V₄GeSe₈ in F4̄3m, cubic, Sb on the Ge site, on 1 of 4 sublattice sites / PBEsol+DMFT / maximum dynamically screened moment of a d shell in the paramagnetic state: 1.737 Bohr magnetons / maximum instantaneous local moment of a d shell: 2.370 Bohr magnetons
nickel monoselenide in P4₂/mnm, tetragonal, (100) surface plane, film thickness 9.6 Å / PBEsol+DMFT / maximum dynamically screened moment of a d shell in the paramagnetic state: 0.204 Bohr magnetons / maximum instantaneous local moment of a d shell: 1.101 Bohr magnetons / mass enhancement m*/m: 1.442
MnAl in Pm-3m, Pt substituting for Mn, 25% Pt / PBEsol+DMFT / maximum dynamically screened moment of a d shell in the paramagnetic state: 2.301 Bohr magnetons / maximum instantaneous local moment of a d shell: 2.816 Bohr magnetons
Ir₂CoNi, (100) slab, thickness ≈ 7 Å, Pt substituted for the outermost Co / PBEsol+DMFT / maximum dynamically screened moment of a d shell in the paramagnetic state: 0.425 Bohr magnetons / maximum instantaneous local moment of a d shell: 1.534 Bohr magnetons / mass enhancement m*/m: 1.337